DFT results

According to r2SCAN+rVV10, the band of the O-C stretch of CH3 bonded to O (the higher in wavenumber of 2 such; one mode per cell) at the reacting site after the step O-Hf(OMe)3* → O-HfH(OMe)2* + H2C=O (earlier: Hf(OMe)4 monomer binds at O-H and loses OMe as MeOH) on OH-terminated α-cristobalite SiO₂(101) with 4.9 single Si-OH groups per nm² (1.6 nm² surface cell) (remark: the product may have lower forms) has an average interatomic distance in the bonds that stretch of 1.417 angstrom and a Cartesian interatomic force constant along the bond of 20.8 eV/Å².